Simulation summary

Calculations on V_{Ag}⁰ (site 2 of 2) in LaAu₁₀Ag₂ [P1̄, no. 2] (26-site supercell, all Δμ = 0 relative to the elemental phases) with PBEsol yield an energy of formation of 0.7 eV.